First-principles data

Crystal  Symmetry  Functional  Remark  Bulk elastic modulus [GPa]  experiment
Ge2Sn3O10  Cmmm  MACE-MPA-0 (machine-learned potential)  -  186  -
Be2ZnCd3O6  P1  SevenNet-0+D3(BJ) (machine-learned potential)  -  122  -
barium aluminum niobate  P4/mmm  r²SCAN+D3(BJ)-ATM  -  173  -
Hf5Nb2N7  C2/m  PET-OMAD-S (machine-learned potential)  -  256  -
InAl3O6  R3  MACE-MPA-0 (machine-learned potential)  -  202  -
austenite (iron)  -  DFT (PBE)  not the ground state; doubtful  216  bulk modulus 127 GPa (fcc, zero-pressure term of linear pressure fit, synchrotron X-ray diffraction)
Ru7Co  Amm2  GFN1-xTB (tight binding)  -  218  -
rocksalt hafnium mononitride  -  LAK  -  277  bulk modulus 306 GPa (rock salt)